## MoCl₅(ads) → MoCl₄(ads) + Cl(ads) on Mo(110) at a Zn precoverage of 14.3 nm⁻², 1.12 nm² cell
harmonic transition-state theory on RPBE//rev-vdW-DF2 results
remark: may be too fast, as any rise to the separated fragments isn't counted
log10 of the rate constant of the forward reaction in s⁻¹ at 200 °C: 10.3
log10 of the rate constant of the forward reaction in s⁻¹ at 300 °C: 10.7
log10 of the rate constant of the forward reaction in s⁻¹ at 400 °C: 11.0
reactive sticking coefficient at 300 °C (log10): 0.0